MnO4Tl3 (#173) by harmonic phonons (r²SCAN, with PBEsol+U's Born charges) => zero-point energy by r2SCAN 46.1 meV per atom, top of the phonon spectrum by r2SCAN 802 cm⁻¹, lowest phonon among the waves that double the cell (negative if imaginary) by r2SCAN 13 cm⁻¹, ratio of the lowest phonon gap's upper edge to its lower (1 if there is no gap) by r2SCAN 1.14, root-mean-square displacement of Tl along one axis at 0 K by r2SCAN 0.0456 Å, mean frequency of Tl's vibrations by r2SCAN 53 cm⁻¹